Calculated properties

With r²SCAN, we obtain for gallium on the indium site (Ga_In) in indium gallium zinc oxide InGaZnO4 [P2/m, No. 10] (q = 0 defect on the In lattice site with d(In–O) = 2.17–2.23 Å (×6), Ga/Zn row-ordered model) a Bader charge on a single Ga atom at 0.0 Å from the defect centre of 1.95 e, an average Bader charge of 4 O atoms 2.0 Å from the defect center of -1.28 e, an average Bader charge of 2 O atoms 2.1 Å from the defect center of -1.30 e, an average Bader charge of 2 In atoms 3.2 Å from the defect center of 1.93 e, an average Bader charge of 4 In atoms 3.3 Å from the defect center of 1.94 e and an average Bader charge of 2 O atoms 3.4 Å from the defect center of -1.29 e. With r2SCAN (VASP), we obtain for Ga_Al at the (111) intrinsic stacking fault in aluminum antimonide AlSb [F-43m, No. 216] (net charge 0 e) a QTAIM charge of Ga in the site adjacent to the fault plane of 0.4 e, a minimum Ga–Sb separation for the site nearest the fault plane of 2.669 angstrom, an off-site shift Δr(Ga) at the site closest to the fault of 0.01 angstrom, a gallium Bader net charge away from the fault (bulk-like site) of 0.4 e, a distance from Ga to its nearest Sb neighbor in the bulk-like region far from the fault of 2.666 angstrom and an off-site shift Δr(Ga) at a site remote from the fault of 0.00 angstrom. Calculations on one Ga atom on substrate-free monolayer 1H-MoS2 with an isolated O_S point defect in the top S sublayer (adsorbed from above) with r2SCAN+rVV10 yield a QB(Ga) of 0.78 e and a nearest-neighbor Ga–O distance of 2.03 angstrom. Calculations on the gallium phosphide GaP [F-43m, No. 216] with r²SCAN yield a Bader charge of Ga (on the site beside 4 P) of 0.90 e and a Bader charge of P (on the site beside 4 Ga) of -0.90 e. Calculations on the indium-vacancy pair (In_Ga–V_N) in wurtzite GaN [P63mc, No. 186] (charge +1, atom: Ga with 3 N at 1.92 to 1.93 Å, 2.0 Å from the defect) with r²SCAN (remark: the vacancy's electrons may be shared out unevenly) yield a ground-state Bader charge of Ga of 1.33 e and a change in Ga Bader charge relative to the perfect crystal of -0.28 e. With r²SCAN, we obtain for bismuth substituting for gallium (Bi_Ga) in β-Ga2O3 [C2/m, No. 12] (charge state 0, at the Ga site coordinated by 6 O at 1.94–2.07 Å) a mean Bader charge on the 2 Ga atoms in the higher-valued of 2 groups at 3.3 Å from the defect centre of 2.00 e, an average Bader charge of 2 Ga atoms 3.4 Å from the defect center of 1.90 e, an average Bader charge of 2 O atoms 3.5 Å from the defect center of -1.30 e and a Bader charge on a single Ga atom at 4.5 Å from the defect centre of 1.99 e. With r²SCAN, we obtain for Ga_i in amorphous Si4O5N2 (q = +1, average of the lowest-energy sites of the cells) (remark: a learned potential made the glass) a QB(Ga) of 0.93 e and a total spin magnetic moment of 0 μ_B. Calculations on the carbon-vacancy pair (C_As–V_As) in zinc-blende AsGa [F-43m, No. 216] (charge +2, atom: Ga with 1 C at 1.98 Å and 2 As at 2.46 Å, 2.0 Å from the defect) with r²SCAN yield a ground-state Bader charge of Ga of 0.80 e and a change in Ga Bader charge relative to the perfect crystal of 0.13 e. With r²SCAN, we obtain for the vacancy-hydrogen pair (V_In–H_i) in CuAu-I ordered As2GaIn (In and Ga in alternate (001) planes (the real alloy is mostly random), charge -2, atom: Ga with 4 As at 2.44 to 2.52 Å, 4.1 Å from the defect) a ground-state Bader charge of Ga of 0.64 e and a change in Ga Bader charge relative to the perfect crystal of -0.04 e. Calculations on gallium diffusing by the vacancy mechanism in nickel silicide NiSi [Pnma, No. 62] (substitutional on the Si site, paired with a Si vacancy, b < a < c setting) with r²SCAN yield a Bader charge on Ga at the saddle point of 0.37 e, a μ(Ga) at the transition state of 0.0 μ_B, a relaxation volume at the saddle point of 2.3 Å³, a d_min(Ga-Ni) at the TS of 2.28 angstrom and a d_min(Ga-Si) at the TS of 2.31 angstrom. With r2SCAN+rVV10, we obtain for one Ga atom on free-standing monolayer h-BN with a Stone-Wales defect (where it lands from below) (remark: the atom heals the defect) a QB(Ga) of 0.34 e, a site-projected moment of Ga (Hirshfeld scheme) of 0.41 μ_B, a total spin magnetic moment of 1 μ_B, a nearest-neighbor Ga–N distance of 2.48 angstrom and a nearest-neighbor Ga–B distance of 2.54 angstrom. Calculations on atomic Ga incorporated interstitially in a-C:H ([H] = 36 at.%) (charge state 0, averaged over cells) with r²SCAN (remark: the glass is a bond-switching model; charge or spin leaves the guest in some cells) yield a Bader charge of Ga in the initial state of the migration of 1.19 e, a M_tot at the migration IS of 1 μ_B, a d_min(Ga–X), X = any atom, migration initial state of 1.73 angstrom and a host strain energy at the start of the migration path of 4.04 eV.